Calculated properties

Q: What does r2SCAN+rVV10 give for Bi2 Hf1 K1 Ta16 [No. 99]?
A: The shear modulus is 46 GPa and the Young's modulus is 124 GPa.

Task: estimate the r2SCAN+rVV10 result for Mg2SnTe2I2 [R-3m].
Answer: volume 31.6 Å³ per atom

Task: estimate the r2SCAN+rVV10 result for Bi1 Pt2 Sn1 [No. 187].
Answer: net magnetic moment 0.00 μB per atom

Q: What does r2SCAN+rVV10 give for ScRuCuTe [F-43m]?
A: The net magnetic moment is 0.00 μB per atom.

Task: estimate the r²SCAN result for the (001) facet of Ge4 Ir1 Pt3 [No. 11].
Answer: work function 4.75 eV

Task: estimate the r²SCAN result for Ag3 Al2 Ba1 [No. 63].
Answer: net magnetic moment 0.00 μB per atom

Q: What does r²SCAN give for BaRh2Sn [P63/mmc]?
A: The formation energy is -0.49 eV per atom.

Task: estimate the r²SCAN result for the (001) surface of orthorhombic Fe3B [Pnma].
Answer: surface energy 2.64 J/m²

Q: What does HSE give for Mg1 Rh2 Si1 [No. 225]?
A: The theoretical band gap is 0.00 eV.

Task: estimate the r2SCAN+rVV10 result for the (100) facet of Cl1 La1 S1 [No. 14].
Answer: ionization potential 6.56 eV

Q: What does r²SCAN give for Al11 Cu2 Pd24 Ta1 Zn10 [No. 164]?
A: The volume is 14.1 Å³ per atom.

Task: estimate the r²SCAN result for the (101) facet of As2 Ga1 Ru3 [No. 62] (remark: on (101), next to Ru).
Answer: barrier to splitting gaseous CH4 in r2SCAN 0.23 eV, barrier to splitting adsorbed CH4 in r2SCAN 0.54 eV and transition-state energy for splitting CH4 in r2SCAN 0.23 eV

Q: What does r2SCAN+rVV10 give for the (001) surface of LaCdAsSe [Pmmn]?
A: The surface energy is 0.71 J/m².

Q: What does vdW-DF-cx give for Ba1 Cu1 Ge1 [No. 198]?
A: The net magnetic moment is 0.00 μB per atom.

Task: estimate the r²SCAN result for Ga4 Lu1 Zr1 [No. 119].
Answer: formation energy -0.57 eV per atom

Q: What does r²SCAN give for Ag11 O36 V12 [No. 8]?
A: The density is 5.31 g/cm³, the energy above competing phases is 12 meV/atom, the cohesive energy is 5.08 eV/atom and the states at Fermi level is 0.20 per eV per atom.

Task: estimate the r²SCAN result for Cu1 Li3 O2 [No. 122].
Answer: net magnetic moment 0.00 μB per atom

Task: estimate the RPBE result for the (001) surface of Ir10Au22Be15 [P2/m] (remark: on (001), next to Au).
Answer: barrier to splitting gaseous H2O in RPBE 2.16 eV, transition-state energy for splitting H2O in RPBE 2.16 eV and energy of H2O's fragments side by side in RPBE 1.93 eV

Q: What does HSE give for CuGa3P2Se2 [P-4m2]?
A: The theoretical least direct gap is 1.55 eV, the density is 4.81 g/cm³ and the energy above competing phases is 9 meV/atom.

Q: What does r2SCAN+rVV10 give for Ge3 Hf2 Sb2 Te1 Zr1 [No. 129]?
A: The elongation of the equilibrium shape is 1, the flatness of the equilibrium shape is 5.11, the share of the equilibrium shape on its main form of face is 72 %, the mean surface energy of the equilibrium shape is 0.58 J/m², the formation energy of a 5 nm particle is -0.528 eV per atom and the sphericity of the equilibrium shape is 0.61.

Q: What does r²SCAN give for Al13 Li12 O26 [No. 1]?
A: The formation energy is -2.90 eV per atom.

Task: estimate the r2SCAN+rVV10 result for Hg3 S2 Se1 [No. 9].
Answer: formation energy -0.21 eV per atom

Task: estimate the r²SCAN result for O7 Sr1 Ti3 [No. 11].
Answer: net magnetic moment 0.00 μB per atom

Q: What does r²SCAN give for Si5O4Se6 [C2221]?
A: The theoretical band gap is 2.92 eV.